At the PBEsol (partly with r2SCAN force constants) + T-matrix and Boltzmann transport level, a Sb-for-B substitution (Sb_B) in c-boron nitride (neutral, defect concentration 1 × 10²⁰ cm⁻³) (remark: the same calculation in r2SCAN missed its lab check; from a small supercell, whose images affect the defect strongly) shows a loss of lattice thermal conductivity (LTC) at 300 K of 74 % and an extra thermal resistivity at T = 300 K of 3.3 m K/kW.

At the PBEsol (partly with r2SCAN force constants) + T-matrix and Boltzmann transport level, a La-for-In substitution (La_In) in zinc-blende indium phosphide (neutral, defect concentration 1 × 10²⁰ cm⁻³) (remark: the same calculation in r2SCAN missed its lab check; from a small supercell, whose images affect the defect strongly) shows a loss of lattice thermal conductivity (LTC) at 300 K of 68 % and an extra thermal resistivity at T = 300 K of 41 m K/kW.

According to PBEsol (partly with r2SCAN force constants) + T-matrix and Boltzmann transport, a B-for-Ga substitution (B_Ga) in alpha-gallium oxide (neutral, B relaxed off-center, defect concentration 1 × 10²⁰ cm⁻³, directionally averaged) (remark: the same calculation in r2SCAN missed its lab check; the change in the bonds probably reaches beyond the atoms calculated) has a loss of lattice thermal conductivity (LTC) at 300 K of 15 % and an extra thermal resistivity at T = 300 K of 12 m K/kW.

At the r2SCAN + T-matrix and Boltzmann transport level, a Cr-for-Al substitution (Cr_Al) in 2H-aluminum nitride (orientation-averaged, defect charge +1, spin moment 2 μ_B, concentration 1·10²⁰ cm⁻³, neglecting scattering by free electrons and holes) (remark: this method missed its lab check on dopants that give free carriers; the defect's scattering is probably a little low; leaves out scattering by the defect's spin or reorientation) shows a loss of lattice thermal conductivity (LTC) at 300 K of 39 % and an extra thermal resistivity at T = 300 K of 1.9 m K/kW.

At the PBEsol (partly with r2SCAN force constants) + T-matrix and Boltzmann transport level, erbium on the carbon site in 4H-CSi (4H, C(k) site, charge state +2, 1 unpaired electron, off-center Er, free-carrier scattering neglected, defect concentration 1×10²⁰ cm⁻³, directionally averaged) (remark: the same calculation in r2SCAN missed its lab check on dopants that give free carriers; the defect's scattering is probably a little low; leaves out scattering by the defect's spin or reorientation; from a small supercell, whose images affect the defect strongly) shows a loss of lattice thermal conductivity (LTC) at 300 K of 82 % and an extra thermal resistivity at T = 300 K of 10 m K/kW.

At the HSE06 (partly with r2SCAN force constants) + T-matrix and Boltzmann transport level, a Si-for-Be substitution (Si_Be) in wurtzite beryllium oxide (direction-averaged, q = +2, n_def = 1e20 cm⁻³, carrier-phonon scattering not included) (remark: the same calculation in r2SCAN missed its lab check on dopants that give free carriers; the defect's scattering is probably a little low) shows a loss of lattice thermal conductivity (LTC) at 300 K of 47 % and an extra thermal resistivity at T = 300 K of 2.3 m K/kW.

At the r2SCAN + T-matrix and Boltzmann transport level, a C-for-N substitution (C_N) in β-silicon nitride (space group P6_3/m) (1 × 10²⁰ cm⁻³ uncharged defects at 2c N sites (on the C_3 axis), each with 1 unpaired electron, orientation-averaged) (remark: this method missed its lab check; leaves out scattering by the defect's spin or reorientation; this method makes the pure crystal's conductivity far too high; a defect's relative effect may be much too large) shows a loss of lattice thermal conductivity (LTC) at 300 K of 12 %.

According to HSE06 (partly with r2SCAN force constants) + T-matrix and Boltzmann transport, a substitutional Se impurity (Se_C) in diamond (carbon) (neutral, defect concentration 1 × 10²⁰ cm⁻³) (remark: the same calculation in r2SCAN missed its lab check; from a small supercell, whose images affect the defect strongly; rough, as an atom is too loosely held to be harmonic; rough, as it relaxed to another structure than r2SCAN's; that move may be an artifact of one k-point; rough, as its distortion may be an artifact of one k-point) has a loss of lattice thermal conductivity (LTC) at 300 K of 90 % and an extra thermal resistivity at T = 300 K of 3.3 m K/kW.

According to HSE06 (partly with r2SCAN force constants) + T-matrix and Boltzmann transport, interstitial F (F_i) in germanium-I (-1 charge state, 1 × 10²⁰ defects per cm³, excluding phonon scattering by free carriers) (remark: the same calculation in r2SCAN missed its lab check on dopants that give free carriers) has a loss of lattice thermal conductivity (LTC) at 300 K of 18 % and an extra thermal resistivity at T = 300 K of 3.4 m K/kW.

At the HSE06 (partly with r2SCAN force constants) + T-matrix and Boltzmann transport level, a La-for-Al substitution (La_Al) in sapphire (alumina) (neutral, La relaxed off-center, defect concentration 1 × 10²⁰ cm⁻³, directionally averaged) (remark: the same calculation in r2SCAN missed its lab check; may not be converged in the phonon mesh) shows a loss of lattice thermal conductivity (LTC) at 300 K of 33 % and an extra thermal resistivity at T = 300 K of 13 m K/kW.

According to PBEsol (partly with r2SCAN force constants) + T-matrix and Boltzmann transport, interstitial Na (Na_i) in c-silicon (+1 charge state, 1 × 10²⁰ defects per cm³, excluding phonon scattering by free carriers) (remark: the same calculation in r2SCAN missed its lab check on dopants that give free carriers) has a loss of lattice thermal conductivity (LTC) at 300 K of 28 % and an extra thermal resistivity at T = 300 K of 3.0 m K/kW.

According to r2SCAN + T-matrix and Boltzmann transport, interstitial Li (Li_i) in bixbyite indium oxide (+1 charge state, 1 × 10²⁰ defects per cm³, excluding phonon scattering by free carriers) (remark: this method missed its lab check on dopants that give free carriers; the defect's scattering is probably a little low) has a loss of lattice thermal conductivity (LTC) at 300 K of 6.2 % and an extra thermal resistivity at T = 300 K of 4.9 m K/kW.

At the PBEsol (partly with r2SCAN force constants) + T-matrix and Boltzmann transport level, a Sc-for-Ga substitution (Sc_Ga) in indium gallium zinc oxide (space group R3m) (ordered structural model, uncharged defects at 1 × 10²⁶ m⁻³, orientation-averaged) (remark: the same calculation in r2SCAN missed its lab check; the real, disordered material conducts heat much less well; probably a little high, from the phonon mesh) shows a loss of lattice thermal conductivity (LTC) at 300 K of 2.1 % and an extra thermal resistivity at T = 300 K of 0.94 m K/kW.

At the PBEsol (partly with r2SCAN force constants) + T-matrix and Boltzmann transport level, a Ge-for-P substitution (Ge_P) in 3C-gallium phosphide (-1 charge state, 1 × 10²⁰ defects per cm³, excluding phonon scattering by free carriers) (remark: the same calculation in r2SCAN missed its lab check on dopants that give free carriers; the defect's scattering is probably a little low) shows a loss of lattice thermal conductivity (LTC) at 300 K of 45 % and an extra thermal resistivity at T = 300 K of 8.4 m K/kW.

At the r2SCAN + T-matrix and Boltzmann transport level, Sb on B's site in zinc-blende BP (space group F-43m) (neutral, 1e20 defects/cm³) (remark: this method missed its lab check; rough, as its electronic state depends on the k-points) shows a loss of lattice thermal conductivity (LTC) at 300 K of 74 % and an extra thermal resistivity at T = 300 K of 5.9 m K/kW.

At the PBEsol (partly with r2SCAN force constants) + T-matrix and Boltzmann transport level, interstitial Li (Li_i) in zinc-blende GeSi (modeled as ordered, q = +1 defects at 1E20/cm³, no phonon scattering by electrons or holes) (remark: the same calculation in r2SCAN missed its lab check on dopants that give free carriers; the real, disordered material conducts heat much less well) shows a loss of lattice thermal conductivity (LTC) at 300 K of 16 % and an extra thermal resistivity at T = 300 K of 1.7 m K/kW.